Calculated properties

We ran DFT (PBEsol) on a 3-atom Cu cluster on bare monoclinic HfO2(-111) (lowest form found, unreacted with the surface) (remark: the same calculation in r2SCAN+rVV10 missed its lab check) and found that its energy per atom to break the cluster up completely into isolated adatoms on the surface is 0.96 eV, its detachment energy of one atom to an isolated adatom is 0.97 eV, its energy per atom above the bulk-metal reference is 1.64 eV and its binding energy per atom relative to free atoms (positive = bound) is 2.43 eV.

When the gas-phase dissociation Ti(NEtMe)3⁺ (rearranged) → Ti(NEtMe)2⁺ (rearranged) + NEtMe is calculated with ωB97M-V//ωB97X-D3(BJ) (remark: not checked against measurements), the ΔE_diss(0 K) is 3.32 eV.

We ran a mean-field microkinetic model on optB88-vdW//rev-vdW-DF2 (worse than guessing on published processes) on NbSi2-on-NbSi2(10-12) thermal ALD (Si termination, Nb(N(CH3)2)5 first, SiH2Cl2 second) (doses: 10 Pa for 2 s then 100 Pa for 10 s, with 5 s purges) (remark: this model missed its lab check; growth from the precursor alone may be false; the model has no sink for the precursor's carbon, so any that stays limits growth; some by-products' volatility is assumed; saturation is unsure, as dense layers rebuild the surface; no growth of NbSi2, with solid Si3N4 favoured; that may be false, as this functional puts deposition too far uphill) and found that its net areal density of Nb atoms added per cycle at 300 °C is 0.00 atoms/nm² and its net areal density of Si atoms added per cycle at 300 °C is -0.0057 atoms/nm².

We ran transition-state theory on HSE06-D3(BJ)//r²SCAN+rVV10 on the reaction N-H* + MoOF4 → N-MoOF3* + HF at a full inhibitor layer of acetic acid (bound by AcOH + NH2* → C2H3O2* + NH3; 4.3 per nm²), less one molecule per cell, on amorphous Si3N4 with 4.3 NH2 and 4.3 NH per nm² (1.16 nm² cell, gas at 10 Pa) (remark: not checked against measurements; its edge-sharing tetrahedra may be unusually reactive; one patch of a glass that a learned potential made; the slab has a lower form; with estimated vibrations) and found that its kB T² d ln k/dT for the reaction from the adsorbed state at 400 °C is 1.09 eV, its base-10 logarithm of the unimolecular rate constant from the adsorbed state in s⁻¹ at 400 °C is 5.1, its log10 of the backward rate constant (s⁻¹) at 400 °C is 6.4, its Ea,des of the gaseous product at 400 °C (Arrhenius) is 0.41 eV, its log10[k_des(product) (s⁻¹)] at 400 °C is 11.2 and its log10 of the reaction probability per surface collision at 400 °C is -3.2.

When an O atom (bonded to 4 Zn; 3.32 Å from the defect) at an O vacancy (charge 0; the missing O was bonded to 1 In, 1 Ga and 1 Zn; nearest metals Ga at 1.5 Å, Zn at 1.6 Å, In at 2.1 Å, In at 3.2 Å and In at 3.4 Å) in amorphous multicomponent oxide with In, Ga and Zn cations in a mole ratio of 4:2:3 is calculated with HSE06 on r²SCAN geometries (remark: such values missed their lab check; a learned potential made the glass), the ¹⁷O C_Q is -2.70 MHz.

We ran RPBE + defect scattering theory on molybdenum on the copper site (MoCu) in CuAl2 (I4/mcm, tetragonal) (remark: not checked against measurements) and found that its Δρ0,avg/c in the dilute limit is 16.6 μΩ cm per at.%.

We ran ωB97M-V//ωB97X-D3(BJ) on gaseous Ga(OEt) (name: ethoxogallium) (remark: not checked against measurements) and found that its first vertical ionization energy is 9.21 eV and its IE_ad is 8.79 eV.

When *CH3NHCH → *CH3NHC + *H over Ni(111) is calculated with rev-vdW-DF2 (remark: not checked against measurements), the energy change of the surface reaction, each species adsorbed on its own is -0.69 eV.